First-principles data

At the r²SCAN level, the (100) surface of KIO2F2 in Pca21 (8.3 Å film) shows a surface energy per unit area of 0.25 J m⁻².

According to PBEsol, a (100)-oriented surface of ordered CsCl$_{0.75}$Br$_{0.25}$ in I4/mmm, tetragonal (7.0 Å film) has a surface energy per unit area of 0.09 J m⁻².